{"compound": "a-InGaZnO (In:Ga:Zn = 2:2:1)", "system": "Zn atom (bonded to 4 O; 3.87 Å from the defect) at interstitial H (charge +1; as a hydroxyl; nearest metals Ga at 2.3 Å, Ga at 2.5 Å, Ga at 2.6 Å, In at 2.7 Å and In at 3.5 Å)", "method": "DFT-r2SCAN", "remark": "not checked against measurements; a learned potential made the glass; includes a lasting rearrangement of the glass; without the cell's charged background, about 0.2 eV higher per unit of positive charge; with the core hole its sign may differ", "initial-state chemical shift of the Zn 1s binding energy from its mean in the defect-free film [eV]": 0.35, "initial-state Zn 1s core-level binding energy shift relative to the same atom in the defect-free structure [eV]": -0.01}
{"compound": "InGaZnO4", "space_group": "P2/m", "system": "Se on O's site, with its cations ordered, on the O site with 1 Ga + 3 In neighbours at a mean 2.15 Å, net spin 1 μB at charge +3 and 0 μB at charge +2, in a metastable form at charge +2", "method": "HISS", "remark": "it has rearranged away from the named sites; one charge is never the lowest (negative U); an unsure charge correction", "mass-weighted lattice relaxation ΔQ between the +3 and +2 charge states [amu^½ Å]": 8.82, "max. atomic displacement, +3/+2 [Å]": 0.79}
{"compound": "Co(0001) with a single adatom", "system": "reaction Co* + 2 PF3(g) → Co(PF3)2(g) at the added Co atom (originally bonded to 3 Co), periodic surface cell, 1.31 nm² in area", "method": "rev-vdW-DF2//r2SCAN+rVV10", "remark": "not checked against measurements", "overall reaction energy, normalized per atom removed [eV]": 1.04}
{"compound": "reaction H2O* + O* → 2 OH* on Mo(110) precovered with 10.7 O per nm²", "system": "slab area 1.12 × 10⁻¹⁴ cm² per cell", "method": "rev-vdW-DF2", "remark": "this method missed its lab check on clean surfaces' barriers; the layer has a lower arrangement that the search missed", "Ea,rev (from separately adsorbed products) [eV]": 0.89, "ETS(covered) − ETS(clean), both relative to the gas phase [eV]": 0.55}
{"compound": "a-SiO₂ slab with 4.1 surface OH per nm²", "system": "reaction O-H* + HfCl4 → O-HfCl3* + HCl at a full inhibitor layer of CF3COOH (bound by CF3COOH + OH* → C2O2F3* + H2O; 3.4 per nm²), less one molecule per cell,, A = 1.45 nm², P = 10 Pa", "method": "transition-state theory on rev-vdW-DF2//r2SCAN+rVV10", "remark": "not checked against measurements; one patch of a glass that a learned potential made; the slab has a lower form; with estimated vibrations", "log10 of the site-normalised net rate (s⁻¹) at 150 °C, parallel reactions not considered": 1.2, "log10 of the site-normalised net rate (s⁻¹) at 250 °C, parallel reactions not considered": 0.8, "log10 of the site-normalised net rate (s⁻¹) at 350 °C, parallel reactions not considered": 0.6}
{"compound": "YF3(010)", "system": "reaction Y* + 3 F* + SiCl4(g) → Y vacancy + YF2Cl(g) + SiFCl3(g) at a top Y atom (originally bonded to 8 F), 1.66 nm² cell", "method": "HSE06-D3(BJ)//r2SCAN+rVV10", "remark": "r2SCAN+rVV10 missed its lab check on which materials etch", "overall reaction energy, normalized per atom removed [eV]": 5.48}
{"compound": "amorphous Ga-Zn oxide (Ga:Zn = 2:1)", "system": "Ga atom (bonded to 4 O; 2.64 Å from the defect) at an O vacancy (charge +2; the missing O was bonded to 2 Ga and 2 Zn; nearest metals Ga at 1.8 Å, Zn at 2.3 Å, Zn at 2.6 Å, Ga at 2.6 Å and Zn at 3.0 Å)", "method": "DFT-r2SCAN", "remark": "such values missed their lab check; a learned potential made the glass; includes a lasting rearrangement of the glass", "⁷¹Ga C_Q [MHz]": 11.5, "EFG tensor asymmetry": 0.70}
{"compound": "diamond cubic Si", "system": "indium on a lattice site, charge state -1", "method": "DFT-HSE06", "In-Si bond length (4 nearest Si atoms) [Å]": 2.50, "spring constant along the In–Si axis for each of the 4 nearest Si atoms [eV/Å²]": 7.8}
{"compound": "clean (111) facet of Cu", "system": "bis(ethylcyclopentadienyl)ruthenium adsorbed on a full inhibitor layer of methanesulfonic acid (bound by MeSO3H → CH3SO3* + ½ H2; 5.4 per nm²), 1.48 nm² of surface per supercell", "method": "transition-state theory on rev-vdW-DF2//r2SCAN+rVV10", "remark": "not checked against measurements; the reference layer relaxed to a lower form; with estimated vibrations", "lg(k_des/s⁻¹), molecular desorption, T = 150 °C": 12.6}
{"compound": "the gas-phase dissociative electron attachment e⁻ + Ru(OH)4 → Ru(OH)3 + OH⁻", "method": "CCSD(T)//ωB97X-D3(BJ)", "remark": "not checked against measurements", "thermochemical reaction threshold ΔE(0 K) [eV]": 1.15}
{"compound": "the reaction Ti(CH3)Cl3* + AlH3* → Ti(CH3)Cl2* + AlH3Cl* on Al-terminated γ-TiAl(110)", "method": "harmonic transition-state theory on r2SCAN+rVV10//rev-vdW-DF2", "remark": "the same calculation in rev-vdW-DF2 missed its lab check on barriers; a bond is so stretched that an adsorbate may be little more than its pieces; the energy of spin polarization is rev-vdW-DF2's; the slab's lower magnetic state isn't used", "log10 kb (s⁻¹ per site, unit coverages) at 300 °C": 0.4}
{"compound": "gas-phase dissociative electron attachment e⁻ + GeMe3(OiPr) → GeMe2(OiPr) + CH3⁻", "method": "B2GP-PLYP-D3(BJ)//ωB97X-D3(BJ)", "remark": "not checked against measurements", "thermochemical reaction threshold ΔE(0 K) [eV]": 3.41}